| crystal | symmetry | system | functional | remark | result |
|---|---|---|---|---|---|
| Nb2AlC | P63/mmc | on the lattice of Zr2AlC | DFT-r2SCAN | - | mean distance to the nearest neighbour 2.472 Å; mean distance from the Nb site to its 3 nearest neighbours 2.260 Å |
| AlB2NSb2 | P3m1, trigonal | - | DFT-HSE06 | - | elastic constant C33 281.5 GPa; elastic constant C44 59.88 GPa; Poisson's ratio (Hill average) 0.221; longitudinal speed of sound in a polycrystal 6.448 km/s; transverse speed of sound in a polycrystal 3.858 km/s; elastic Debye temperature 508.1 K |
| CoNiAl3 | Imm2 | -0.5% biaxial strain in the (100) plane | DFT-PBEsol | - | theoretical band gap 0.0 eV |
| SnNiLa2O6 | P4/mmm, tetragonal | at 6 gigapascals | DFT-r2SCAN | - | largest spin moment on one atom 1.668 μB |
| NiW | Pm-3m | on the lattice of NiMn | DFT-r2SCAN | - | density of states within about 0.2 eV of the Fermi level 1.232 states/eV per atom; mean Fermi velocity 3.486 10⁵ m/s; largest spin moment on one atom 0.045 μB |
| InAu2BS4 | I-4, tetragonal | constrained to the Ag2InBS4 lattice | DFT-HSE06 | - | theoretical band gap 1.0 eV |
| Bi3SbS2Te4 | R3m, rhombohedral | - | rev-vdW-DF2 | - | formation energy -0.3 eV per atom |
| RuPrSi | P4/nmm, tetragonal | constrained to the PrNiSi lattice | r2SCAN-L | 4f moments left out | net magnetic moment 0.0 μB per atom |
| TaNbW6 | Amm2 | - | DFT-r2SCAN | - | density of states within about 0.4 eV of the Fermi level 0.386 states/eV per atom; energy relative to the P4/mmm order 0.110 meV/atom |
| PdPtFe3Mn3 | P4mm, tetragonal | constrained to the Mn3Fe3PtNi lattice | DFT-r2SCAN | - | density of states within about 0.2 eV of the Fermi level 0.593 states/eV per atom; spin polarisation near the Fermi level -49.76 %; largest spin moment on one atom 3.788 μB |
| Cu3Na3P2S8 | P1, triclinic | - | PET-OMat-S (machine-learned potential) | - | shear modulus (Hill average) 14.12 GPa; Young's modulus (Hill average) 38.13 GPa; Poisson's ratio (Hill average) 0.350; longitudinal speed of sound in a polycrystal 4.595 km/s; transverse speed of sound in a polycrystal 2.206 km/s; elastic Debye temperature 269.1 K |
| Y6Ga2O | Fm-3m | - | DFT (LDA) | - | density of states within about 0.2 eV of the Fermi level 0.831 states/eV per atom |
| fluorite-type Al2Au | - | shear strain of +4.5% between the [001] and [110] directions | DFT-r2SCAN | - | density of states within about 0.2 eV of the Fermi level 0.292 states/eV per atom; mean Fermi velocity 10.88 10⁵ m/s; energy relative to the unstrained cell 5.783 meV/atom; shear stress 2.475 GPa |
| K2CsF3 | P-3m1, trigonal | - | DFT-HSE06 | - | volume 22 Å³ per atom |
| IrNiRhRu | Cmm2, orthorhombic | - | AM05 | - | density of states within about 0.2 eV of the Fermi level 1.719 states/eV per atom; mean Fermi velocity 2.984 10⁵ m/s |
| Bi2InAu2Ag | P-4m2, tetragonal | - | SevenNet-0 (machine-learned potential) | - | volume 27 Å³ per atom |